compound & symmetry & system & theory & remark & surface energy per unit area [J/m²] \\
\hline
Au$_7$Hf$_2$Y & Pmmn & (010) facet & r²SCAN & - & 1.33 \\
Zr15MoO6N18 & R3 & (40-41) surface & r²SCAN & perhaps lowered by a distortion & 1.35 \\
MoNbHfN$_3$ & R3 & (21-31) facet & r²SCAN & - & 2.88 \\
IrCaSi & Pnma & (102) facet & GGA-PBEsol & - & 1.16 \\
ZnCd$_6$Sb$_2$Te$_4$ & C2/c & (111) facet & r²SCAN+rVV10 & may be polar & 0.44 \\
W$_4$VGe$_2$Si & I4/mcm & (101) facet & r²SCAN & - & 2.14 \\
Cs3TaTe4 (cesium tantalum telluride) & Pnma & (1 0 0) face & r²SCAN+rVV10 & - & 0.27 \\
Be$_4$ZnSe$_5$ & P2$_1$ & (10-3) facet & r²SCAN+rVV10 & - & 0.61 \\
Ti$_6$O$_{11}$ & C2/m & (010) facet & r²SCAN & - & 0.86 \\
perovskite lanthanum scandate & - & (100) facet & r²SCAN & - & 1.24 \\
Al$_6$Pt$_3$Ni & P3m1 & (01-12) facet, spin polarization neglected & r²SCAN & - & 1.44 \\
Al$_2$Ir$_4$Ta$_3$Sb$_3$ & P-42m & (110) facet & r²SCAN+rVV10 & - & 2.25 \\
YHfPd6 & R-3m & (0001) surface & r²SCAN & - & 1.50 \\
chalcopyrite copper aluminum disulfide & - & (211) facet & r²SCAN & - & 0.75 \\
SnPtSr & P-62m & (10-10) facet & GGA-PBEsol & - & 0.86 \\
Nb$_5$Ge$_3$B & I4/mcm & (112) facet & r²SCAN & - & 1.49 \\